[DFT (r2SCAN)] Ag9Cu (Pmmm): lattice constant a = 2.855 Å, lattice constant b = 4.021 Å, lattice constant c = 14.58 Å, density = 10.26 g/cm³, mean distance to the nearest neighbour = 2.814 Å, shortest distance between two atoms = 2.714 Å